Simulation summary

Formula & Space group & System & Method & Remark & Result & measured \\
\hline
rhombohedral AlBN$_2$ & No. 160 & - & SCAN & doubtful & hole conductivity effective mass (directional harmonic mean) 0.660 mₑ & - \\
orthorhombic C$_2$H$_6$Cl$_5$SeTa & No. 36 & - & rev-vdW-DF2 & - & hole conductivity effective mass (directional harmonic mean) 5.830 mₑ & - \\
triclinic CdBiAsO$_5$ & No. 2 & +3% isotropic strain within the (001) plane & PBEsol & doubtful & hole conductivity effective mass (directional harmonic mean) 3.076 mₑ & - \\
hexagonal GaBN$_2$ & No. 187 & under an applied pressure of 1 GPa & r2SCAN+D4 & doubtful & hole conductivity effective mass (directional harmonic mean) 0.512 mₑ & - \\
hexagonal indium monosulfide & No. 194 & - & rev-vdW-DF2 & - & hole conductivity effective mass (directional harmonic mean) 0.230 mₑ & - \\
triclinic SbPbF$_7$ & No. 2 & under an applied pressure of 1 GPa & rVV10 & doubtful & hole conductivity effective mass (directional harmonic mean) 3.139 mₑ & - \\
rhombohedral Ca$_3$SiN$_3$ & No. 148 & at the lattice parameters of Sr$_3$SiN$_3$ & PBEsol & - & hole conductivity effective mass (directional harmonic mean) 0.762 mₑ & - \\
rhombohedral Se & R-3 & at 3 GPa & rSCAN & - & hole conductivity effective mass (directional harmonic mean) 1.479 mₑ & Se (trigonal, P3121) at ambient pressure: hole mass 1.4 m_e (density-of-states) \\
orthorhombic LiGaSnSe$_4$ & No. 40 & - & r2SCAN & - & hole conductivity effective mass (directional harmonic mean) 0.791 mₑ; energy relative to the I$\bar{4}$ ordering 69.90 meV per atom & - \\
Pb3As2O8 & C2/m & - & r2SCAN+rVV10 & doubtful & hole conductivity effective mass (directional harmonic mean) 1.832 mₑ & - \\
tetragonal Rb$_2$CaMgSb$_2$ & No. 115 & at the lattice parameters of Rb$_2$CaMgBi$_2$ & mBJ & doubtful & hole conductivity effective mass (directional harmonic mean) 1.101 mₑ & - \\
PbB2S4 & I422 & - & TASK & doubtful & hole conductivity effective mass (directional harmonic mean) 0.613 mₑ & - \\